First-principles data

| Compound | Space group | System | Theory | Bader charge on K in the most stable configuration [e] | K magnetic moment in the lowest-energy configuration [μB] | Defect relaxation volume in the ground state [Å^3] | Shortest K-Ti distance in the lowest-energy state [angstrom] |
|---|---|---|---|---|---|---|---|
| TiRu | Pm-3m, #221 | K diffusion via vacancies, substitutional on the Ru site, paired with V_Ru | r²SCAN | 0.38 | 0 | 7.3 | 2.45 |